formula	symmetry	functional	K_0 [GPa]
Y2AsP	P4/mmm	r2SCAN meta-GGA	86
NbV4W	F-43m	r2SCAN meta-GGA	225